formula, case, method, remark, ⁷¹Ga quadrupole coupling constant (C_Q) [MHz], quadrupolar asymmetry
a-InGaZnO4 (cooling rate 270 K/ps), "Ga atom (bonded to 4 O; to 5 O without the defect; 3.90 Å from the defect) at an O vacancy (charge +2; the missing O was bonded to 1 In, 1 Ga and 1 Zn; nearest metals Zn at 1.7 Å, In at 2.1 Å, Ga at 2.9 Å, Zn at 3.2 Å and Zn at 3.5 Å)", r²SCAN, "such values missed their lab check; a learned potential made the glass; includes a lasting rearrangement of the glass; the sign means little, as η is near 1", 23.9, 0.92